First-principles data

At the MACE-MPA-0 (machine-learned potential) level, a VWCN(11-20) slab [R3m, #160] (7.5 Å film) shows a surface energy of 2.0 J/m².

In the lab, Au (Fm-3m) shows a mean surface energy of 1.4 J/m² (solid-vapor). At the EAM (force field) level, a dhcp Au(0001) slab (7.2 Å film) shows a surface energy of 0.8 J/m².

At the DFT-LDA level, a WP(11-20) slab [P-6m2, #187] (9.6 Å film) (remark: doubtful: it includes the strain energy of another functional's geometry) shows a surface energy of 2.8 J/m².

At the DFT (PBEsol) level, a PtNiSi2(100) slab [Pmn2_1, #31] (7.0 Å film) shows a surface energy of 1.9 J/m².

At the r2SCAN+D3(BJ) level, the (100) surface of BaSi [Cmcm] (9.9 Å film) (remark: doubtful: it includes the strain energy of another functional's geometry) shows a surface energy of 1.0 J/m².

According to PBE+D4, the (010) surface of Al4P2AsSb [Cm] (4.1 Å film) (remark: doubtful: it includes the strain energy of another functional's geometry) has a surface energy of 0.8 J/m².

At the PBE+D3 level, an Al2NP(11-20) slab [P3m1, #156] (5.2 Å film) (remark: doubtful: it includes the strain energy of another functional's geometry) shows a surface energy of 0.9 J/m².

When Ta (bcc, Im-3m) is measured, the mean surface energy is 2.9 J/m² (value for 0 K). According to SevenNet-0 (machine-learned potential), the (001) surface of Ta [Im-3m] (16.4 Å film) has a surface energy of 2.7 J/m².

According to RPBE, the (001) face of hessite (Ag2Te) (7.7 Å film) (remark: doubtful: it includes the strain energy of another functional's geometry) has a surface energy of 0.1 J/m².

According to DFT (PBE), a LaAl4(100) slab [I4/mmm, #139] (6.5 Å film) has a surface energy of 0.9 J/m².

At the PET-OMat-S (machine-learned potential) level, a WRuO4(100) slab [P-42_1m, #113] (4.8 Å film) shows a surface energy of 1.5 J/m².

As measured, Mo (bcc, Im-3m) has a mean surface energy of 2.2 J/m². At the PET-OMat-S (machine-learned potential) level, the (001) surface of Mo [Im-3m] (7.8 Å film) shows a surface energy of 3.2 J/m².

According to r2SCAN meta-GGA, the (100) surface of Ti2BC [P21/m] (4.4 Å film) has a surface energy of 1.8 J/m².

According to PET-OMAD-S (machine-learned potential), a ScAlN2(110) slab [P4/mmm, #123] (10.7 Å film) has a surface energy of 1.1 J/m².

At the PET-OMat-S (machine-learned potential) level, the (010) surface of Ge2STe [Cm] (6.0 Å film) shows a surface energy of 0.3 J/m².

According to r2SCAN meta-GGA, the (100) surface of rutile VO2 [P42/mnm] (11.4 Å film) (remark: doubtful: it includes the strain energy of another functional's geometry) has a surface energy of 0.7 J/m².

According to rSCAN, a KZnBi(100) slab [P4/nmm, #129] (11.8 Å film) (remark: doubtful: it includes the strain energy of another functional's geometry) has a surface energy of 0.3 J/m².

At the DFT (PBEsol) level, the (11-20) surface of CuPt-ordered Ga2AsSb [R3m] (6.3 Å film) shows a surface energy of 0.6 J/m².

At the DFT (PBEsol) level, an alpha-AlH3(11-20) slab (8.8 Å film) shows a surface energy of 0.7 J/m².

According to MACE-MPA-0 (machine-learned potential), a Ga3AlAs4(010) slab [Cm, #8] (6.1 Å film) has a surface energy of 0.6 J/m².

According to PET-MAD-S 1.6+D3(BJ) (machine-learned potential), a NbP(110) slab [I4_1md, #109] (4.7 Å film) has a surface energy of 2.5 J/m².

According to DFT (PBE), an YPdGe(110) slab [F-43m, #216] (9.1 Å film) has a surface energy of 1.0 J/m².

At the RPBE level, a SnGeO4(100) slab [I-4m2, #119] (3.9 Å film) (remark: doubtful: it includes the strain energy of another functional's geometry) shows a surface energy of 0.5 J/m².

According to r2SCAN+D4, an In2Ga2AlP5(010) slab [Cm, #8] (6.0 Å film) (remark: doubtful: it includes the strain energy of another functional's geometry) has a surface energy of 1.0 J/m².